Calculated properties

When the metathesis reaction VOCl3 + Al(C2H5)3 → VO(C2H5)Cl2 + Al(C2H5)2Cl in the gas phase is calculated with transition-state theory with Eckart tunneling on r²SCAN-D4//ωB97X-D3(BJ) (remark: not checked against measurements; a lower saddle may exist; one step's saddle wasn't found in DFT; overstated, as the saddle lies below the reactants), the log10 of the rate constant in cm³ molecule⁻¹ s⁻¹ (100 °C, high-pressure limit) is -11.7, the log10 of the rate constant in cm³ molecule⁻¹ s⁻¹ (200 °C, high-pressure limit) is -12.6, the log10 of the rate constant in cm³ molecule⁻¹ s⁻¹ (300 °C, high-pressure limit) is -13.1 and the log10 of the rate constant in cm³ molecule⁻¹ s⁻¹ (400 °C, high-pressure limit) is -13.5.

We ran PBE0-D3(BJ)//ωB97X-D3(BJ) on the gas-phase dissociative electron attachment e⁻ + Mg(tBu)2 → Mg(tBu)⁻ + tBu (remark: not checked against measurements) and found that its thermochemical threshold energy at 0 K is 0.77 eV.

We ran r²SCAN with HSE06 band edges + a hydrogenic model with r²SCAN's band mass on a Sc_Ba center in tetragonal barium metatitanate (P4mm) (in the growth that favours it most, with chemical potentials relative to the elements of -2.96 eV for Sc and -2.29 eV for Ba) (remark: the perfect host is probably unstable at 0 K; not checked against measurements) and found that its formation energy with Fermi level at valence band top (charge 0) is 1.35 eV.

When H2* dissociation to 2 H* on IrAl(110) (Al/Ir termination, 2.9 N(CH3)2/nm² precoverage) (1.02 nm² cell) is calculated with optB88-vdW//rev-vdW-DF2 (remark: the same calculation in rev-vdW-DF2 missed its lab check on clean surfaces' barriers; the saddle is mainly another motion than the bond's breaking), the activation barrier from the adsorbed reactant is 0.28 eV, the reverse activation barrier from the separately adsorbed products is 1.52 eV and the energy of the transition state relative to the gas-phase reactant is 0.17 eV.

We ran PBEsol ΔSCF on r²SCAN+rVV10 geometries on an N atom (in C11H24N3Zr; bonded to 2 C and Zr; N-C 1.45 Å, N-Zr 2.11 Å) of reacted ZrCp(NMe2)3 (turned into C11H24N3Zr (with H from the slab, on O)) on β-Si3N4(0001) with 6.0 OH and 6.0 NH per nm² (coverage 0.67 per nm²) (remark: its lab check passed, but had no case like this; the surface is metastable, as it has a lower form; other products may be lower) and found that its core-level N 1s binding energy (from the vacuum level of the adsorbate-free surface, calibrated to one measured line) is 402.77 eV and its core-level N 1s binding-energy shift (relative to the substrate's own line) is -0.14 eV.

We ran HSE06+rVV10 on r²SCAN+rVV10 geometries on single Bi atom on freestanding pristine monolayer SnS2 in the 1T phase (remark: the same calculation in r2SCAN+rVV10 missed its lab check; may not be converged; a lower state that displaces an atom of the sheet isn't counted) and found that its binding energy (at its deepest site, against the free atom, positive if bound) is 0.91 eV.

We ran DD-PBE0 on HSE06 geometries on Li on Ga's site in beta-Ga2O3 (C2/m) (charge 0, spin 1, on the Ga site with 4 O at a mean 1.84 Å, about C1 symmetry, nucleus: O with 1 Li at 1.97 Å and 2 Ga at 2.02 Å, with the most spin) and found that its isotropic ¹⁷O hyperfine coupling a is -24.9 MHz, its axial ¹⁷O hyperfine coupling b (A∥ = a + 2b) is -67.5 MHz, its quadrupole coupling eQVzz/h of ¹⁷O is -14.9 MHz and its net spin on the atom (in its Voronoi cell) is 0.929 electrons.

When the Si_Al–Y_Al center in corundum (aluminum(III) oxide) (charge 0, spin 1/2, about C3 symmetry, nucleus: O with 1 Si at 1.71 Å and 3 Al at 1.90 to 2.11 Å, 1.71 Å from the atom with the most spin, mean of 3 alike) is calculated with r²SCAN on HSE06 geometries (remark: this charge is never the stable one; the sign means little, as η is near 1), the quadrupole coupling eQVzz/h of ¹⁷O is -3.25 MHz.

When gaseous CH2OMe (name: methoxymethyl radical) is calculated with G0W0@ωB97X-D3(BJ)//ωB97X-D3(BJ) (remark: not checked against measurements), the binding energy of occupied level 7 (counted from the highest, with levels of like energy grouped) is 16.4 eV, the binding energy of occupied level 8 (counted from the highest, with levels of like energy grouped) is 16.9 eV, the binding energy of occupied level 9 (counted from the highest, with levels of like energy grouped) is 17.2 eV, the binding energy of occupied level 10 (counted from the highest, with levels of like energy grouped) is 20.5 eV, the binding energy of occupied level 11 (counted from the highest, with levels of like energy grouped) is 21.2 eV and the binding energy of occupied level 12 (counted from the highest, with levels of like energy grouped) is 23.8 eV.

When the C_S–V_W center in 2H-tungsten(IV) sulfide (P63/mmc) (2H polytype, at the measured lattice, charge 0, C1 symmetry) is calculated with GGA-PBEsol, the mean distance from C to 3 S neighbours (for the defect's C) is 1.802 Å.

When cyclo-[CH2CH2CH2CH2CH2] on Si-terminated Mo5Si3(110) is calculated with r²SCAN+rVV10//rev-vdW-DF2 (remark: the same calculation in rev-vdW-DF2 missed its lab check), the adsorption energy (negative if bound) is -0.48 eV and the formation energy (against CH4(g) and H2(g)) is 3.45 eV.

When the reaction Nb-O + NH3 → Nb-NH2 + H-O of one molecule with one Nb-O bond in vitreous Nb2O5 (at one 2 Å bond picked as typical, with the attacked Nb bonded to 6 O, and the leaving O to 2 Nb at an angle of 148° to the bond) is calculated with r²SCAN+rVV10 (remark: a learned potential made the glass; other bonds change too), the zero-point correction to the energy of the molecule beside the bond before it reacts (relative to the free gas and the empty glass) is 0.15 eV.

When the B20 CoSi(001) / 4 atomic planes of hcp Ru(0001) / B20 CoSi(001) junction (listed from the bottom up, matched at 5:15:5 surface cells, strained by up to 1.7%, each crystal's close-packed rows turned from the last one's by 3° then 3°) is calculated with r²SCAN (remark: this method missed its lab check; an idealized interface), the work of adhesion (between the lower CoSi and the Ru) is 3.58 J/m².

We ran HSE06 on r²SCAN geometries on an O atom (bonded to 4 Ga; 2.78 Å from the defect) at an O vacancy holding one H (charge +1; as H on metal; the missing O was bonded to 3 Ga; nearest metals Ga at 1.7 Å, Ga at 2.3 Å, Ga at 2.5 Å, Ga at 2.9 Å and Ga at 3.3 Å) in a-GaZnO (Ga:Zn = 5:1) (remark: such values missed their lab check; a learned potential made the glass) and found that its quadrupole coupling C_Q of ¹⁷O is -2.52 MHz.

We ran DD-RSH-CAM on a Cu_Al center in ordered AlSb0.5As0.5 (P-4m2) (an ordered alloy) and found that its distance from the Cu atom to its nearest neighbour, As (charge 0) is 2.41 Å, its displacement of the Cu atom from the lattice site (charge 0) is 0.19 Å, its distance from the Cu atom to its nearest neighbour, As (charge -1) is 2.43 Å, its displacement of the Cu atom from the lattice site (charge -1) is 0.12 Å, its distance from the Cu atom to its nearest neighbour, As (charge -2) is 2.43 Å and its displacement of the Cu atom from the lattice site (charge -2) is 0.09 Å.

When the reaction O-TaCl4* + H2O → O-TaCl3(OH)* + HCl (co-reactant's ligand exchange; following O-H* + TaCl5 → O-TaCl4* + HCl; the grafted Ta is bonded to two O of the surface; one surface proton has also moved) on La2O3 (0001) (hexagonal, hydroxylated, 10.0 OH/nm²) (1.20 nm² cell) is calculated with r²SCAN+rVV10, the length of the new Ta-O bond in the product is 1.93 Å.